DFT results

With HSE06, we obtain for Mg-site Na adjacent to a Mg vacancy in MgO (Fm-3m, #225) (charge +1, spin 2, about C2v symmetry, nucleus: Mg with 6 O at 2.00 to 2.23 Å, 4.7 Å from the atom with the most spin, mean of 2 alike) (remark: the isotropic part lacks core polarization) a ²⁵Mg principal hyperfine coupling constant of smallest magnitude of 1.06 MHz, a ²⁵Mg principal hyperfine coupling constant of intermediate magnitude of 1.67 MHz and a largest-magnitude principal value of the ²⁵Mg hyperfine tensor of 1.68 MHz.